{"compound": "ordered In1.5Al0.5Se0.5S2.5", "space_group": "No. 144", "system": "Zn incorporated on the In sublattice", "method": "r²SCAN, against HSE06's band edges", "EA − EV [eV]": 1.27, "deepest defect energy level (above the VBM or below the CBM, whichever is closer) [eV]": 1.27}
{"compound": "KLa3Hf4Sb2Te2O24", "space_group": "No. 147", "method": "DFT-r2SCAN", "E_f [eV atom⁻¹]": -2.71}
{"compound": "KScTeSe", "space_group": "No. 160", "method": "r²SCAN+rVV10", "magnetization M [Bohr magnetons per atom]": 0.00}
{"compound": "CdAl2GeAs4", "space_group": "P-42m", "method": "DFT-r2SCAN", "modulus of rigidity (G) [GPa]": 36, "Young's modulus E [GPa]": 92}
{"compound": "Ti4P3", "space_group": "No. 220", "method": "DFT-r2SCAN", "modulus of rigidity (G) [GPa]": 83, "Young's modulus E [GPa]": 213}
{"compound": "InBi", "space_group": "No. 63", "method": "r²SCAN+rVV10", "area-normalized exfoliation energy [meV/Å^2]": 29.0, "exfoliation energy E_exf (dispersion term omitted) [meV/Å^2]": 11.0}
{"compound": "CsAlW2O8", "space_group": "No. 164", "method": "r²SCAN+rVV10", "E_f [eV atom⁻¹]": -2.57}
{"compound": "Hf12Ti5N18", "space_group": "No. 164", "method": "DFT-r2SCAN", "ρ [g/cm^3]": 10.99, "formation energy with respect to competing phases [meV per atom]": 74, "cohesive energy Ec [eV atom⁻¹]": 7.16, "Fermi-level density of states [per eV per atom]": 0.17}
{"compound": "CsTa3Te3", "space_group": "No. 11", "method": "r²SCAN+rVV10", "magnetization M [Bohr magnetons per atom]": 0.00}
{"compound": "Ruddlesden-Popper Sr2TiO4", "method": "DFT-r2SCAN", "ρ [g/cm^3]": 5.01, "formation energy with respect to competing phases [meV per atom]": -11, "cohesive energy Ec [eV atom⁻¹]": 6.15, "measured": "density 4.7 g/cm³"}
{"compound": "Fe3CoN", "space_group": "No. 221", "method": "DFT-r2SCAN", "E_f [eV atom⁻¹]": -0.02}
{"compound": "Nb2GeB3", "space_group": "No. 63", "method": "DFT-r2SCAN", "cell volume per atom [Å3/atom]": 10.9}
{"compound": "ZrAuZn", "space_group": "No. 194", "method": "DFT-r2SCAN", "cell volume per atom [Å3/atom]": 17.5}
{"compound": "Ga2AlN3", "space_group": "No. 44", "method": "DFT-r2SCAN", "cell volume per atom [Å3/atom]": 11.1}
{"compound": "Ti4NiHg4(001) surface", "space_group": "No. 139", "system": "nonmagnetic calculation", "method": "DFT-r2SCAN", "workfunction [eV]": 4.26}
{"compound": "Mg7OsMo16O56", "space_group": "No. 1", "method": "DFT-HSE06", "calculated band gap with SOC [eV]": 1.47, "ρ [g/cm^3]": 3.57, "formation energy with respect to competing phases [meV per atom]": 20}
{"compound": "LiAg3Mg4Zn4Al4O16", "space_group": "No. 12", "method": "DFT-r2SCAN", "ρ [g/cm^3]": 5.30, "formation energy with respect to competing phases [meV per atom]": 115, "cohesive energy Ec [eV atom⁻¹]": 4.81}
{"compound": "Sc17Co8Ga7", "space_group": "Fm-3m", "method": "DFT-r2SCAN", "cell volume per atom [Å3/atom]": 17.7}
{"compound": "CsHfReN4", "space_group": "No. 33", "method": "r²SCAN+rVV10", "magnetization M [Bohr magnetons per atom]": 0.00}
{"compound": "VCoSn4(110) surface", "space_group": "No. 125", "method": "RPBE", "H adsorption energy (RPBE) [eV]": -0.29}
{"compound": "KNa3SiO4", "space_group": "No. 2", "method": "DFT-r2SCAN", "modulus of rigidity (G) [GPa]": 33, "Young's modulus E [GPa]": 83}
{"compound": "YTh2C6", "space_group": "No. 15", "method": "DFT-r2SCAN", "modulus of rigidity (G) [GPa]": 48, "Young's modulus E [GPa]": 126}
{"compound": "paraelectric SbSI", "system": "Sn incorporated on the Sb sublattice", "method": "r²SCAN+rVV10, against HSE06's band edges", "donor level below the CBM [eV]": 1.58, "EA − EV [eV]": 0.71, "deepest defect energy level (above the VBM or below the CBM, whichever is closer) [eV]": 0.71}
{"compound": "YRuSi", "space_group": "No. 129", "method": "DFT-r2SCAN", "E_f [eV atom⁻¹]": -0.89}
{"compound": "RbPbBiF6", "space_group": "No. 8", "method": "r²SCAN+U", "cell volume per atom [Å3/atom]": 17.6}
{"compound": "Zn2Ti3Nb2N4", "space_group": "R-3m", "system": "(0001) surface", "method": "DFT-r2SCAN", "workfunction [eV]": 4.28}
{"compound": "PbBiVO5", "space_group": "P-1", "method": "DFT-r2SCAN", "cell volume per atom [Å3/atom]": 16.2}
{"compound": "NiSn(110) surface", "space_group": "No. 12", "system": "nonmagnetic calculation", "method": "DFT-r2SCAN", "workfunction [eV]": 4.54}
{"compound": "LaAcN2", "space_group": "No. 33", "method": "DFT-HSE06", "calculated direct band gap [eV]": 1.59, "calculated band gap with SOC [eV]": 1.41}
{"compound": "ScZr2V3N3", "space_group": "Pmm2", "system": "(100) surface", "method": "DFT-r2SCAN", "specific surface energy [J/m²]": 1.46}
{"compound": "In5N4", "space_group": "No. 166", "method": "r²SCAN+rVV10", "calculated bandgap [eV]": 0.00}
{"compound": "ordered AgInTe0.5S1.5", "space_group": "No. 5", "method": "r²SCAN+rVV10", "magnetization M [Bohr magnetons per atom]": 0.00}